Within PBEsol, CaPbSe$_{2}$ (R$\bar{3}$m, no. 166) is found to have a lowest optical phonon at the zone centre (negative if imaginary) of 64.89 cm⁻¹.
Within MACE-MPA-0 (machine-learned potential), Cd2Mg5Te7 (R3m) is found to have a lowest optical phonon at the zone centre (negative if imaginary) of 16.68 cm⁻¹.
Within r2SCAN+D3(BJ), shcherbinaite (vanadium(V) oxide) (+3% (100) biaxial strain) is found to have a lowest optical phonon at the zone centre (negative if imaginary) of 70.99 cm⁻¹, a mean electronic relative permittivity of 4.960 and a long-wavelength refractive index (mean over directions) of 2.227. Experimentally, unstrained V2O5 (Pmmn) has an electronic permittivity of 4 and a refractive index of 2.42.
Within HSE06, SnB2TiSe6 (R-3) is found to have a lowest optical phonon at the zone centre (negative if imaginary) of 12.30 cm⁻¹.